Computed values

amorphous In-Zn oxide (In:Zn = 2:1), O atom (of those within 4 Å) whose 1s level changes most at an O vacancy (charge 0); LAK on r2SCAN geometries (remark: such values missed their lab check; a learned potential made the glass; some sites may ionize in a larger cell; some sites aren't minima in HSE06; some sites include a lasting rearrangement of the glass); mean magnitude of the ¹⁷O quadrupolar coupling constant C_Q over 23 sites: 3.14 MHz; ¹⁷O NMR quadrupolar coupling magnitude abs(C_Q), lowest of 23 sites: 1.04 MHz; max abs(C_Q) of ¹⁷O over 23 sites: 5.24 MHz; standard deviation (1σ) of the magnitude of the ¹⁷O quadrupolar coupling constant C_Q over 23 sites: 1.39 MHz; size of the quadrupole coupling C_Q of ¹⁷O, mean over the 7 sites where it's bonded to 3 In: 4.72 MHz; unsigned ¹⁷O QCC (C_Q), avg. of the 6 O(3 In, 1 Zn) sites: 2.23 MHz
breakdown of Al(CH3)2F already adsorbed on rhodium (211) into Al(CH3)F* and CH3*; rev-vdW-DF2 (remark: this method missed its lab check); activation barrier relative to the adsorbed reactant: 0.00 eV; E_TS − E(gas-phase reactant): -2.34 eV
Si [P63/mmc], (10-10) surface, hexagonal-diamond structure, 19.9 Å slab, relaxed in the 1×1 cell, cut between atomic planes 2.21 Å apart; r2SCAN meta-GGA; workfunction: 4.77 eV; vs observed: Si (phase not stated): work function 4.85 eV (clean surface in vacuum)
perovskite superlattice with CaTiO3 and CaHfO3 layered parallel to the (110) plane, alternating layers 1 and 1 cation planes thick, unstressed, P21/c structure, pseudocubic setting with a ≤ b; DFT (PBEsol) (remark: not checked against measurements); a: 3.879 angstrom; b-axis length: 3.882 angstrom; lattice constant c: 3.954 angstrom; V/f.u.: 59.53 Å3; average cation–anion–cation bond angle between linked octahedra: 148.5 deg; largest departure of a unit-cell angle from 90°: 1.6 deg
amorphous InGaO_x (In/Ga = 1/5), O atom (bonded to 1 In and 2 Ga; 2.92 Å from the defect) at an O vacancy (charge +2; the missing O was bonded to 1 In and 2 Ga; nearest metals Ga at 2.1 Å, Ga at 2.3 Å, In at 2.4 Å, Ga at 3.1 Å and Ga at 3.2 Å); HSE06 on r2SCAN geometries (remark: such values missed their lab check; a learned potential made the glass; includes a lasting rearrangement of the glass; the sign means little, as η is near 1); ¹⁷O quadrupolar coupling constant C_Q: 5.71 MHz
monoclinic ZrO2 [P21/c, monoclinic], pair made of Ta substituting for Zr and Si substituting for Zr (Ta_{Zr}–Si_{Zr}), charge 0, spin 1/2, about C1 symmetry, nucleus: O with 3 Zr at 2.08 to 2.14 Å, 2.79 Å from the atom with the most spin; HSE06 hybrid DFT (remark: this charge is never the stable one); integrated p spin density inside the atomic PAW sphere: 0.021 electrons
amorphous GaZnO_x (Ga/Zn = 1/1), Zn atom (neighbours O at 2.00, 2.01 and 2.03 Å; H at 1.62 Å; nearest metal Ga at 2.77 Å; 1.59 Å from the defect) at an O vacancy holding one H (charge 0; as H on metal; the missing O was bonded to 1 Ga and 2 Zn; nearest metals Zn at 1.6 Å, Ga at 1.9 Å, Zn at 1.9 Å, Ga at 3.3 Å and Ga at 3.4 Å); LAK on r2SCAN geometries (remark: not checked against measurements; a learned potential made the glass; the isotropic part lacks core polarization; this form is never the stable one in HSE06); ⁶⁷Zn isotropic hf coupling: -27.5 MHz; principal ⁶⁷Zn hyperfine coupling constant of smallest magnitude: -17.3 MHz; ⁶⁷Zn hyperfine principal value (intermediate in magnitude): -29.1 MHz; ⁶⁷Zn hyperfine coupling A_zz (largest-magnitude principal value): -36.2 MHz
β-Si3N4(0001) covered with NH2 (6.0 nm⁻²) and NH (6.0 nm⁻²), gain peak (mostly the antisymmetric C-H stretch of CH3 bonded to C) in the infrared difference spectrum (after less before, reacting groups only, field normal to the surface, 20 cm-1 line width) of the step N-H* + Ru(EtCp)(dmpd) → N-Ru(EtCp)* + Hdmpd (dmpd = 2,4-dimethylpentadienyl), A_cell = 1.5 nm²; r2SCAN+rVV10 (remark: such values missed their lab check in r2SCAN+rVV10; the product may have lower forms); harmonic vibrational wavenumber ν̃: 3100 cm⁻¹